AcCrMoO6 in P312
functional: r2SCAN+U
chromium electric field gradient (V_zz): 0.102 ×10²¹ V/m²
Cr-site field-gradient asymmetry parameter: 0.00
magnitude of the Cr quadrupole coupling constant: 0.369 MHz
frequency of the uppermost Cr NQR line: 0.184 MHz
actinium electric field gradient (V_zz): -14.2 ×10²¹ V/m²
Ac-site field-gradient asymmetry parameter: 0.00

Y2TeO6 in P321
functional: r2SCAN
O 2p orbital occupancy per atom: 5.0
band center ε_2p − E_VBM of occupied O states: -1.89 eV

CaAg2Au2 in I4/mmm
functional: r2SCAN
Ag 4d orbital occupancy per atom: 9.9
band center ε_4d − E_F of occupied Ag states: -4.68 eV
Au 5d orbital occupancy per atom: 9.8
band center ε_5d − E_F of occupied Au states: -4.60 eV

TiV3 in Fm-3m
functional: r2SCAN
reflectance dip wavelength: 490 nm
R at the reflectance dip: 47 %

BaAg2Cl8 in I422
functional: r2SCAN+rVV10
convex hull distance ΔE_hull: 69 meV/atom
cohesive energy per atom: 2.84 eV/atom
mass density: 3.43 g/cm^3

Ag3CuCl8 in C2/m
functional: r2SCAN+rVV10
intralayer electron effective mass: 3.1 m₀
m_e* (DOS): 11 m₀
CB effective density of states at 300 K: 9.5e+20 cm⁻³
separation between the lowest conduction band and the next one of the same spin: 0.00 eV
effective mass (holes): 2.7 m₀
hole effective mass parallel to the layers: 3.0 m₀

Tl2WOF5 in I4mm
functional: r2SCAN+U+rVV10
m_e* (DOS): 0.47 m₀
CB effective density of states at 300 K: 8.1e+18 cm⁻³
separation between the lowest conduction band and the next one of the same spin: 0.23 eV
ΔE from CBM to opposite-spin CBM: 0.13 eV
effective mass (holes): 16 m₀
valence band DOS mass: 12 m₀

plutonium tetrachloride (PuCl4) in P2/c
functional: r2SCAN+rVV10
average Bader charge of Pu: 2.24 e
average Bader charge of Cl: -0.56 e

ErIrSi in Pnma, Mössbauer hyperfine parameters of 193Ir
functional: r2SCAN
Ir Mössbauer isomer shift with respect to iridium metal: 0.42 mm/s

MgZn3Al2 in C2/c
functional: r2SCAN
E_f: 0.0 eV/atom

CsCa(CO3)F in P-62m
functional: HSE06
calculated VBM–CBM gap: 6.4 eV

SrCu4Sn12 in Im-3
functional: r2SCAN
strontium electric field gradient (V_zz): 0.00 ×10²¹ V/m²
copper electric field gradient (V_zz): 0.60 ×10²¹ V/m²
Cu-site field-gradient asymmetry parameter: 0.00
magnitude of the Cu quadrupole coupling constant: 3.19 MHz
frequency of the uppermost Cu NQR line: 1.60 MHz
tin electric field gradient (V_zz): 8.84 ×10²¹ V/m²